Computed values

Task: estimate the v2-sregTM result for Mo substituting for Ti in ilmenite-type ZnTiO3 [R-3] (1 in 8).
Answer: total magnetization of the cell 2 Bohr magnetons and maximum atom-resolved spin moment 1.474 Bohr magnetons

Q: What does PBEsol give for Si(B) in calcite-type BO₃Yb (1/8 substitution)?
A: The energy of substitution is 2.00 eV.

Task: estimate the HSE12 result for Cᵢ⁰ in AgAl₂Au₂La [P3̄m1] (24-atom simulation cell).
Answer: electronic DOS in a window of about ±0.4 eV centered on the Fermi energy 0.312 states/eV per atom

Q: What does r2SCAN give for AsCCr₃(110) surface [Cmcm] (11.2 Å thin film) (remark: not the ground state; doubtful)?
A: The work function is 4.13 eV.

Task: estimate the EAM (force field) result for Co₅Ni₄Pt₄(101) surface [I4/m] (10.2 Å thin film).
Answer: specific surface energy 2.60 J m⁻²

Task: estimate the PBEsol result for CoNi₃(112̄0) surface [P6̄m2] (6.1 Å thin film).
Answer: average distance from each atom to its closest neighbor 2.365 Å, height difference between the highest and lowest nuclei in the film 4.716 Å and minimum interatomic distance 2.343 Å

Task: estimate the HSE06 result for Ba₂CuZn(112̄0) surface [R3m] (6.7 Å thin film) (remark: doubtful).
Answer: electronic DOS in a window of about ±0.2 eV centered on the Fermi energy 0.830 states/eV per atom

Q: What does HSEsol give for AuCr₄GaS₈ [F4̄3m] (remark: not the ground state)?
A: The maximum atom-resolved spin moment is 2.916 Bohr magnetons.

Q: What does r2SCAN give for V(Sc)⁰ in O₃ScY [R3̄] (40-atom simulation cell)?
A: The total magnetization of the cell is 3 Bohr magnetons and the maximum atom-resolved spin moment is 0.604 Bohr magnetons.

Task: estimate the r²SCAN+D3(BJ)-ATM result for V(Sn)⁰ in a sheet of NbS₆Sn₂ (36-atom simulation cell).
Answer: electronic DOS in a window of about ±0.4 eV centered on the Fermi energy 0.341 states/eV per atom

Task: estimate the rVV10 result for Ga₂Se₄Te [C2/m] (remark: doubtful: the cell and its end members may not have kept one structure).
Answer: energy relative to the composition-weighted average of Ga₂Se₅ and Ga₂Te₅ in their C2/m forms -55.02 meV per atom

Q: What does PBEsol give for CuIn₄Pt₂(101̄1) surface [R3̄m] (7.4 Å thin film)?
A: The specific surface energy is 0.85 J m⁻².

Q: What does HSE06 give for Ca substituting for K in KCuBi2S4 [P21] (1 in 4) (remark: doubtful)?
A: The energy of substitution is -0.56 eV.

Q: What does optB88-vdW give for CuMo₂Ru(110) surface [P4mm] (6.7 Å thin film) (remark: doubtful: it includes the strain energy of another functional's geometry)?
A: The specific surface energy is 2.38 J m⁻².

Q: What does PBEsol give for HfMgSc₂(101̄0) surface [R3̄m] (3.7 Å thin film) (remark: doubtful: a label or description may not fit the structure that was computed)?
A: The work function is 3.50 eV.

Task: estimate the PBEsol result for O₄SbV(001) surface [P2₁/c] (5.2 Å thin film) (remark: not the ground state).
Answer: maximum atom-resolved spin moment 0.000 Bohr magnetons